Within a collision-limit estimate on CCSD(T)//PBE0-D3(BJ) with Lindemann falloff, the gas-phase reaction AlCpI2 → AlI2 + Cp (remark: not checked against measurements) is found to have a log10 of an upper bound on the rate constant in s⁻¹ at 300 °C, in 100 Pa of N2 of -9.7.

Within HSE06, Mn_i in Si (charge +1, spin 2, about C3v symmetry, nucleus: Si with 4 Si at 2.34 to 2.41 Å and 1 Mn at 2.47 Å, 2.47 Å from the atom with the most spin, mean of 3 alike) (remark: the isotropic part lacks core polarization) is found to have a ²⁹Si HFC Axx (principal value of smallest magnitude) of 4.22 MHz, a median-magnitude eigenvalue of A(²⁹Si) of 4.84 MHz and a largest-magnitude principal value of the ²⁹Si hyperfine tensor of 7.81 MHz.

Ir(111) with adsorbed CF2O was studied in optB88-vdW//rev-vdW-DF2 (remark: the same calculation in rev-vdW-DF2 missed its lab check on binding energies), where its Gibbs adsorption energy within the harmonic approximation at 200 °C and 10 Pa equals 0.81 eV, its Gibbs adsorption energy within the harmonic approximation at 300 °C and 10 Pa equals 1.08 eV and its Gibbs adsorption energy within the harmonic approximation at 400 °C and 10 Pa equals 1.34 eV.

An O atom (bonded to 2 In and 1 Ga; 3.08 Å from the defect) at an O vacancy holding one H (charge -1; as H on metal; the missing O was bonded to 2 In, 1 Ga and 1 Zn; nearest metals In at 2.1 Å, Zn at 2.1 Å, Ga at 2.1 Å, In at 2.2 Å and Zn at 3.3 Å) in amorphous In-Ga-Zn-O (In:Ga:Zn = 2:1:3) was studied in r2SCAN (remark: such values missed their lab check; a learned potential made the glass; metals trap two of the electrons, and in HSE06 such forms are almost never as stable as charge +1; includes a lasting rearrangement of the glass), where its ¹⁷O QCC (C_Q) equals 5.48 MHz and its asymmetry ηQ of the quadrupole coupling tensor equals 0.45.

the aq. reaction forming Si(OH)4 plus GaF(OH)2(H2O) from HF plus Si(OH)3(OGa(OH)2(H2O)) (pure water as a continuum only, non-dissociated solutes at 1 mol/L) was studied in DLPNO-CCSD(T)/CBS//B3LYP-D4 plus ωB97M-V/SMD solvation (remark: checked against only a few measurements; the continuum hydrates HF too weakly), where its reaction free energy at 25 °C equals -27.5 kJ/mol.

An O atom (bonded to 1 In, 1 Ga and 1 Zn; 2.95 Å from the defect) at an O vacancy holding one H (charge +1; as H on metal; the missing O was bonded to 1 In, 1 Ga and 2 Zn; nearest metals Ga at 1.9 Å, Zn at 2.3 Å, Zn at 2.4 Å, In at 2.5 Å and Zn at 3.2 Å) in amorphous InGaZnO4 was studied in HSE06 on r2SCAN geometries (remark: such values missed their lab check; a learned potential made the glass), where its ¹⁷O QCC (C_Q) equals 5.63 MHz.

Within ωB97X-D3(BJ), gaseous AsHBr⁻ (singlet, anion of: bromohydridoarsenic) is found to have a harmonic wave number ν̃ of vibration 1 of 3 in order of increasing energy of 248 1/cm, a harmonic wave number ν̃ of vibration 2 of 3 in order of increasing energy of 706 1/cm and a harmonic wave number ν̃ of vibration 3 of 3 in order of increasing energy of 2155 1/cm.

the gas-phase dissociative ionization e⁻ + HfF4(OH2) → HfF4 + H2O⁺ + 2 e⁻ was studied in ωB97M-V//ωB97X-D3(BJ) (remark: not checked against measurements), where its thermodynamic energy threshold E_thr at 0 K equals 13.23 eV.